First-principles data

Sr₂TaMoO₆ (I4/m); HSE06; theoretical band gap 2.0 eV
MgAg2Ga3 (Cmmm); r²SCAN (remark: elastically unstable); elastic constant (C44) 29.4 GPa; elastic constant (C55) -12.7 GPa; elastic constant (C66) 15.2 GPa
Na₃Y₃HfSe₈ (R-3m); r2SCAN+rVV10; mean Bader charge (Na) 0.86 e; mean Bader charge (Y) 1.97 e; mean Bader charge (Hf) 2.14 e; mean Bader charge (Se) -1.33 e
Hf3Ni2Cu (Cmmm); r²SCAN; electrons per atom (filled shells, Hf 5d) 3.2; band centre from the Fermi level (filled shells, Hf 5d) -2.65 eV; electrons per atom (filled shells, Ni 3d) 8.8; band centre from the Fermi level (filled shells, Ni 3d) -2.44 eV; electrons per atom (filled shells, Cu 3d) 9.6; band centre from the Fermi level (filled shells, Cu 3d) -3.73 eV
Na₂ZrTe₂Se (C2/m); r2SCAN+rVV10; energy above hull 11 meV/atom; cohesive energy 3.91 eV/atom; density 4.76 g/cm³; formation energy with spin-orbit coupling -1.251 eV/atom
KNa₂P₃O₆N₃H₃·2H₂O (P-1); r²SCAN; nearest neighbours (O–H) 0.97 Å; nearest neighbours (N–H) 1.02 Å; nearest neighbours (P–O) 1.50 Å; nearest neighbours (Na–O) 2.31 Å; nearest neighbours (K–O) 2.71 Å
Heusler V₃Al; r²SCAN; net magnetic moment 0.0 μB/atom
TaCo₂Ir (P4/mmm); r²SCAN; log moment slope with log volume 2.63; hydrostatic bulk modulus 258 GPa
La₂NiS (Cmcm); r²SCAN; unscreened plasma energy of free electrons 3.11 eV; least unscreened plasma energy over polarisations 1.73 eV; lowest plasmon 11.90 eV; plasmonic quality −ε1/ε2 at 633 nm 0.36; sunlight absorbed by an opaque piece 44 %; daylight through a 10 nm film 42 %
CoRuAlGe (F-43m); r²SCAN; absorption of a small sphere in water (400 to 700 nm) 15 μm²/μm³; absorption of a small sphere in water (700 to 1350 nm) 5.6 μm²/μm³
TlMg₂In₂Cl₇ (C2/m); r2SCAN+rVV10; mean Bader charge (Tl) 0.80 e; mean Bader charge (Mg) 1.74 e; mean Bader charge (In) 0.81 e; mean Bader charge (Cl) -0.84 e
NH₄F (P-43m); r2SCAN+rVV10; energy above hull 0.0 meV/atom; cohesive energy 3.47 eV/atom; density 1.81 g/cm³; vs measured: NH4F (solid, P63mc): density = 1.009 g/cm³ (298 K)
MgIn4Ga (Pmmm); r²SCAN; permittivity at 633 nm (ε1) -39; permittivity at 633 nm (ε2) 21
Mg₂TiRh₂ (Cmmm); r²SCAN; resistivity times mean free path along worst axis 42.6 ×10⁻¹⁶ Ω m²
Rh₇Ga (Fm-3m); r²SCAN; mean Bader basin volume (Rh) 14.2 Å³; mean Bader basin volume (Ga) 10.6 Å³
Nb3Mn3N (I41md); r²SCAN; shear modulus 120 GPa; Young's modulus 287 GPa; Poisson ratio 0.19; density 7.73 g/cm³; hydrostatic bulk modulus 156 GPa; universal anisotropy index 0.03